Simulation summary

Task: estimate the PET-OMat-S (machine-learned potential) result for tetragonal intermetallic TaTiCo6 (#123) (remark: without LO-TO splitting).
Answer: top zone-centre optical mode 273 1/cm

Task: estimate the GFN1-xTB (tight binding) result for tetragonal tin lead silicide (SnPbSi6) (#111) (remark: without LO-TO splitting).
Answer: top zone-centre optical mode 426 1/cm

Task: estimate the DFT-PBEsol result for LiCuHgI4 (P222) (remark: without LO-TO splitting).
Answer: top zone-centre optical mode 354 1/cm

Q: What does MACE-MPA-0 (machine-learned potential) give for orthorhombic ordered PbMnP0.5As0.5 (#25) (remark: doubtful: it relaxed to a cell whose proportions differ from the given one's by over 8%; without LO-TO splitting)?
A: The top zone-centre optical mode is 293 1/cm.

Q: What does DFT-PBE give for cubic intermetallic Fe3Sn (#225) (remark: without LO-TO splitting)?
A: The top zone-centre optical mode is 242 1/cm.

Task: estimate the SevenNet-l3i5 (machine-learned potential) result for tetragonal barium zirconium titanium sulfide (Ba3ZrTi2S9) (#99) (remark: without LO-TO splitting).
Answer: top zone-centre optical mode 414 1/cm

Q: What does MACE-MPA-0 (machine-learned potential) give for a two-dimensional structure of InSe (indium monoselenide) (remark: without LO-TO splitting)?
A: The top zone-centre optical mode is 213 1/cm.

Task: estimate the DFT-PBEsol result for a two-dimensional structure of CuSe (copper(II) selenide) (using the FeSe cell parameters) (remark: without LO-TO splitting).
Answer: top zone-centre optical mode 237 1/cm

Task: estimate the MACE-MPA-0 (machine-learned potential) result for orthorhombic mercury indium tin oxide (HgInSnO4) (#26) (remark: without LO-TO splitting).
Answer: top zone-centre optical mode 574 1/cm

Q: What does DFT-PBEsol give for a two-dimensional structure of GeSe (germanium selenide) (remark: without LO-TO splitting)?
A: The top zone-centre optical mode is 236 1/cm.

Task: estimate the SevenNet-l3i5 (machine-learned potential) result for Heusler VFe2Al (remark: without LO-TO splitting).
Answer: top zone-centre optical mode 357 1/cm

Q: What does DFT-PBEsol give for tetragonal sodium zinc phosphide (NaZnP) (#129) (-3% axial strain in the [001] direction) (remark: without LO-TO splitting)?
A: The top zone-centre optical mode is 304 1/cm.